Simulation summary

- monoclinic Ag₂Zn₃Ga₂ (1 0 0) surface (C2/m), 4.3 Å film: GGA-PBEsol work function 4.37 eV
- Ti5WCo4 (P4/mmm), (110) surface, 8.5 Å film: HISS work function 4.48 eV
- Hf2TiSe2Te4, Br substituting for Te (next to 3 Hf) in a sheet, 1 in 12: v2-sregTM work function 4.88 eV
- tetragonal Ca₂BeN₂ (1 0 0) surface (I4/mmm), 7.0 Å film: PBEsol+D3(BJ) work function 2.53 eV
- orthorhombic NbRuP (0 0 1) surface (Pnma), 10.7 Å film: LDA work function 4.03 eV
- orthorhombic Nb₅Co (1 0 0) surface (Cmmm), 9.1 Å film: r²SCAN work function 4.42 eV
- La6In2Sb (P-62m), (10-10) surface, 22.6 Å film: HSE work function 2.90 eV
- orthorhombic ScAu₂Si (0 0 1) surface (Cmcm), 3.5 Å film: r²SCAN work function 4.56 eV